| Formula | Case | Functional | Remark | Result |
|---|---|---|---|---|
| clean Ru(0001) | reaction [C6H13S]* + RuO4 → [C6H13S]ORuO3* at a full inhibitor layer of hexanethiol (bound by HexSH → C6H13S* + ½ H2; 5.7 per nm²), in-plane cell area 1.57 nm² | r2SCAN+rVV10 | not checked against measurements | final-state energy with products adsorbed, relative to reactants at infinite separation -2.06 eV |
| elementary step CH3CCCCH3* + * → CH3CCCCH2* + H* on Mo(110) | - | optB88-vdW//rev-vdW-DF2 | not checked against measurements | ΔEr (each adsorbed species calculated separately) -0.08 eV |